Calculated properties

HSE06-D3(BJ)//r2SCAN+rVV10 run on amorphous HfO2 with 6.7 OH/nm², reaction O-H* + HfCl4 → O-HfCl3* + HCl at a full inhibitor layer of phenylphosphonic acid (bound by PhPO3H2 + OH* → PC6H5O3* + H* + H2O; 3.3 per nm²), less one molecule per cell,, 1.19 nm² cell (remark: not checked against measurements; from a constrained structure, not a true saddle; one patch of a glass that a learned potential made; the true top may be higher) finished: apparent activation energy relative to the separated reactants = -0.39 eV, Ea from the adsorbed state = 1.27 eV, shift of the transition-state energy by the inhibitor, inhibited less uninhibited surface, each at its best site = 1.38 eV
RPBE//r2SCAN+rVV10 run on clean (111) facet of Cu, reaction Co(iPr-amd)2 → C16H33CoN4* + H* (by C-H scission; Co(iPr-amd)2 = bis(N,N'-diisopropylacetamidinato)cobalt), 1.48 nm² cell (remark: r2SCAN+rVV10 missed its lab check on barriers) finished: apparent activation energy relative to the separated reactants = 2.99 eV
r2SCAN+rVV10 run on amorphous SiO2 with 4.1 OH/nm², reaction O-H* + Mn(iPr-amd)2 → O-Mn(iPr-amd)* + HiPr-amd (Mn(iPr-amd)2 = bis(N,N'-diisopropylacetamidinato)manganese) at a full inhibitor layer of (dimethylamino)trimethylsilane (bound by SiMe3(NMe2) + H* → SiC3H9* + C2H7N; 2.8 per nm²), less one molecule per cell,, 1.45 nm² cell (remark: not checked against measurements; one patch of a glass that a learned potential made; the slab has a lower form) finished: apparent activation energy relative to the separated reactants = -0.30 eV, final-state energy with products adsorbed, relative to reactants at infinite separation = -1.08 eV, reaction energy from the separated reactants to the separated products = -0.29 eV
rev-vdW-DF2//r2SCAN+rVV10 run on 0.25 ML O(hcp)/Ru(0001) in the (2×2) phase, reaction HfCl4 → HfCl3* + Cl* at a full inhibitor layer of aniline (bound by aniline → C6H6N* + ½ H2; 4.0 per nm²), 1.76 nm² cell (remark: not checked against measurements; an inhibitor lifts off the surface, over an unknown barrier; includes a rearrangement of the surface; the inhibitors move aside, over an unknown barrier; the top may be a constrained point on the way into the layer) finished: apparent activation energy relative to the separated reactants = 0.67 eV, shift of the transition-state energy by the inhibitor, inhibited less uninhibited surface, each at its best site = 2.57 eV